Calculated properties

## monoclinic Al5NiCoTi4 (space group Pm)
BLYP results
density of states within about 0.4 eV of the Fermi energy: 0.638 states/eV per atom

## tetragonal ordered Sr0.5Ca0.5Ni4Sn2 (space group I422), biaxially strained by +1.6% in the (110) plane
r2SCAN results
density of states within about 0.4 eV of the Fermi energy: 0.698 states/eV per atom
E_strain: 3.329 meV per atom
mean in-plane stress σ∥ (positive = tensile): 2.124 GPa

## rhombohedral Cr3Ti4C2N5 (space group R3m), same cell size and shape as Hf4Cr3C2N5
rMS-RPBEl results
density of states within about 0.4 eV of the Fermi energy: 0.422 states/eV per atom
spin polarization ratio near the Fermi energy: 24.88 %
maximum local spin moment: 2.847 μB

## monoclinic Ti5VC6 (space group C2/m)
LDA results
density of states within about 0.4 eV of the Fermi energy: 0.265 states/eV per atom

## orthorhombic Sn2Pd5Ag5 (space group Pmm2), Pmm2 site ordering, fraction of unlike pairs = 17%
PBEsol results
density of states within about 0.4 eV of the Fermi energy: 0.399 states/eV per atom
energy measured from that of the Pmmm ordering with an unlike-pair fraction of 67%: 16.76 meV per atom

## LaCeCu2Ge2 (space group P-6m2)
HSE06 results
density of states within about 0.4 eV of the Fermi energy: 0.239 states/eV per atom
spin polarization ratio near the Fermi energy: 14.14 %
maximum local spin moment: 1.002 μB

## tetragonal InTlHf2Sc4 (space group P4/mmm), biaxially strained by -0.75% in the (001) plane
r2SCAN results
density of states within about 0.4 eV of the Fermi energy: 0.948 states/eV per atom
E_strain: 0.595 meV per atom
mean in-plane stress σ∥ (positive = tensile): -0.499 GPa

## orthorhombic Cu2SrO3 (space group Pmmn), biaxially strained by +0.8% in the (010) plane
LDA results
density of states within about 0.4 eV of the Fermi energy: 0.299 states/eV per atom
E_strain: 1.023 meV per atom
mean in-plane stress σ∥ (positive = tensile): 1.495 GPa